formula  space group  case  functional  remark  γ<sub>surf</sub> [J m⁻²]
orthorhombic BCr(100) surface  -  4.3 Å film  PET-OMat-S (machine-learned potential)  -  4.0
As<sub>4</sub>BGa<sub>4</sub>Sb(11-20) surface  R3m  5.9 Å film  r²SCAN+SOC  doubtful: it includes the strain energy of another functional's geometry  0.5
Cs2OsO2Cl4  I4/mmm  (100) surface, 14.4 Å film  r²SCAN+rVV10  -  0.2
GaI<sub>2</sub>(100) surface  C2  12.4 Å film  DFT (PBEsol)  -  0.1
GeMnZr(001) surface  I4/mmm  13.5 Å film  HSE06 hybrid DFT  doubtful: it includes the strain energy of another functional's geometry  1.9
Fe<sub>2</sub>Pd<sub>5</sub>Pt<sub>2</sub>(100) surface  C2/m  8.2 Å film  HSE06 hybrid DFT  doubtful: it includes the strain energy of another functional's geometry  1.7
InScSr(100) surface  P4/nmm  4.9 Å film  PET-OMAD-S (machine-learned potential)  -  0.8
BaPdZn2  R3m  (11-20) surface, 4.4 Å film  rev-vdW-DF2  doubtful: it includes the strain energy of another functional's geometry  0.7